DFT results

tetragonal W2RuAg (P4/mmm, No. 123) was studied in HSE06, where its calculated band gap equals 0.00 eV.